| Formula | Space group | Case | Functional | Theoretical band gap E$_g$ [eV] |
|---|---|---|---|---|
| Hf$_2$ZrSnS$_8$ | P1 | - | r2SCAN+D3(BJ) | 0.6 |
| VOF | P41212 | - | LDA | 0.0 |
| BaTiAs$_2$O$_8$ | P$\bar{3}$ | - | HSE | 4.7 |
| MnFeCo$_3$PtNi$_2$ | P2/m | +3.6% biaxial strain in the (001) plane | PBEsol+SOC | 0.0 |